We ran r2SCAN on neutral germanium on the gallium site (GeGa) in orthorhombic Ga₂Rh₅Ge (space group Pbam) (32-atom simulation cell, with respect to the elemental phases) and found that its defect formation energy is 0.3 eV.
We ran PBEsol on tetragonal AuNbHf (100) (space group P4/nmm) (d_slab = 6.8 Å) and found that its average DOS within approximately ±0.2 eV of the Fermi level is 1.085 states/eV per atom.
We ran PET-OMat-S (machine-learned potential) on tetragonal FeCr₄Nb₅ (space group P4/mmm) and found that its minimum optical phonon frequency ω_min at the Γ point (imaginary modes negative) is 43.34 cm-1.
We ran HSE06 on the (10-10) surface of AmCl3 (space group P63/m) (12.7 Å film) and found that its E_vac − E_VBM is 8.3 eV.
When tetragonal Al₃Ni₂Mn (110) (space group P4/mmm) (d_slab = 5.9 Å) is calculated with HSE06 (remark: doubtful: it includes the strain energy of another functional's geometry), the γ_surf is 1.6 J/m².
When tetragonal RhCuLaGe₂ (100) (space group I4̄m2) (d_slab = 8.4 Å) is calculated with HSE06, the E_vac − E_F is 3.7 eV.
When monoclinic TiZr₅C₆ (100) (space group C2/m) (d_slab = 6.9 Å) is calculated with HSE06 (remark: doubtful: it includes the strain energy of another functional's geometry), the γ_surf is 1.6 J/m².
When Ge substituting for P in Pb3Mn3P2TeO14 (space group P321) (1 in 4) is calculated with PBEsol+DMFT (remark: not the ground state), the largest long-lived d-shell local moment in the paramagnetic state is 4.843 μ_B and the largest instantaneous d-shell magnetic moment is 4.859 μ_B.
We ran SG4 on monoclinic Y₆C₃BrCl₅ (space group Cm) and found that its calculated VBM–CBM gap is 0.9 eV.
We ran HSE06 on an iodine atom occupying a tellurium lattice site (ITe) in tetragonal MnCu₄Te₄ (space group I4̄2m) (1-in-16 replacement) and found that its net μ_spin per cell is 14.12 μ_B and its largest on-site spin moment is 4.288 μ_B.
We ran PBEsol on orthorhombic Cu₃Sr₂O₅ (100) (space group Cmmm) (d_slab = 3.9 Å) and found that its γ_surf is 1.0 J/m².
In the lab, VNaCs2F6 (R-3m) shows a = 6.267, c = 30.4 Å (12L elpasolite, Cs2NaCrF6 type). When rhombohedral VNaCs₂F₆ (space group R3̄m) is calculated with r2SCAN, the cell parameter a is 6.261 Å and the lattice parameter c is 30.31 Å.
We ran optB88-vdW on a neutral vacancy on the carbon sublattice (VC) (site 2 of 3) in trigonal NbTa₅C₆ (space group P3̄m1) (48-atom simulation cell, with respect to the elemental phases) (remark: doubtful: it includes the strain energy of another functional's geometry) and found that its defect formation energy is 1.0 eV.
We ran LDA on orthorhombic SnZrTi₂Pb₄O₁₂ (space group Fmm2) and found that its average electron effective mass is 0.31 m_0.
When hexagonal Fe₃V₂Si (101̄0) (space group P6₃/mmc) (d_slab = 4.0 Å) is calculated with r2SCAN (remark: doubtful), the magnetic moment is 1.0 μB/atom.
When Ca2RuZn6 (space group P-3m1) is calculated with PBEsol, the volume is 18 Å3/atom.
We ran HSE06 on MgSc6Sn (space group P-6m2) and found that its average DOS within approximately ±0.4 eV of the Fermi level is 1.081 states/eV per atom.
We ran optB88-vdW on cubic Mn₂NbHf (110) (space group Fm3̄m) (d_slab = 4.3 Å) (remark: doubtful: it includes the strain energy of another functional's geometry) and found that its γ_surf is 2.4 J/m².
When tetragonal Al₄Ir₅Ta (space group P4/mmm) is calculated with HSE06, the average DOS within approximately ±0.4 eV of the Fermi level is 0.152 states/eV per atom.
We ran r2SCAN on a neutral vacancy on the tellurium sublattice (VTe) (site 1 of 4) in tetragonal SnPb₄SeTe₄ (space group I4mm) (30-site supercell) and found that its avg. 1NN radial relaxation around the defect (+ outward, − inward) is -0.082 Å and its maximum host-atom displacement is 0.159 Å.
When a silver atom occupying a zinc lattice site (AgZn) (site 2 of 2) in rhombohedral Zn₂HgCdTe₄ (space group R3m) (1-in-8 replacement) is calculated with r2SCAN+SOC (remark: doubtful: it includes the strain energy of another functional's geometry), the substitution energy is 1.1 eV.
We ran rVV10 on a neutral vacancy on the molybdenum sublattice (v_{Mo}) in orthorhombic VMoSe₄ (space group Pmma) (24-site supercell) and found that its avg. 1NN radial relaxation around the defect (+ outward, − inward) is 0.051 Å and its maximum host-atom displacement is 0.509 Å.
We ran r2SCAN on a boron atom occupying a germanium lattice site (BGe) in orthorhombic Cu₂SrGeSe₄ (space group Ama2) (1-in-4 replacement) and found that its substitution energy is 0.9 eV.
We ran PBEsol on monoclinic Co₂Ir₃W (space group C2/m) and found that its longitudinal wave velocity of the polycrystalline aggregate is 5.436 km/s, its aggregate shear-wave velocity V_S is 3.072 km/s and its Debye temperature derived from elastic moduli is 430.6 K.
Experimentally, Ta2N (P-31m) has a = 5.285, c = 4.919 Å (β). We ran r2SCAN on β-ditantalum nitride and found that its cell parameter a is 5.291 Å and its lattice parameter c is 4.930 Å.
When rhombohedral Al₂GaSc₂N₅ (space group R3̄m) is calculated with PBEsol, the polycrystalline shear modulus in the Voigt-Reuss-Hill approximation is 144.0 GPa, the isotropic Young's modulus in the Voigt–Reuss–Hill (VRH) scheme is 358.1 GPa, the single-crystal elastic constant C11 is 469.3 GPa and the single-crystal elastic constant C12 is 133.1 GPa.
We ran r2SCAN+SOC on rhombohedral Zr₃Hf₄C₇ (space group R3̄m) and found that its average DOS within approximately ±0.4 eV of the Fermi level is 0.130 states/eV per atom.
When tetragonal AuBa₂ (100) (space group I4/mcm) (d_slab = 3.9 Å) is calculated with HSE06, the average DOS within approximately ±0.2 eV of the Fermi level is 0.701 states/eV per atom.
When tetragonal Ga₄GeSb₂Te (space group I4̄2m) is calculated with MACE-MPA-0 (machine-learned potential), the bulk modulus B_0 is 48 GPa.
When orthorhombic ZnSr₂AsSb (space group Cmc2₁) is calculated with r2SCAN, the orientationally averaged effective hole mass (harmonic average) is 0.215 m_0.
When monoclinic AlAuS₂ (space group C2/m) is calculated with HISS, the calculated VBM–CBM gap is 2.8 eV.
We ran r2SCAN on a hafnium atom occupying a titanium lattice site (HfTi) (next to 2 Ge, 2 Mo, 3 Si and 4 Ti) in monoclinic Mo₅Ti₅Ge₃Si₃ (space group Cm) (1-in-10 replacement) and found that its cell parameter a is 9.127 Å, its b-axis length is 9.102 Å, its lattice parameter c is 7.387 Å, its ⟨d_NN⟩ (dopant site, 11-fold coordination) is 2.863 Å and its relative change in volume per atom is 0.920 %.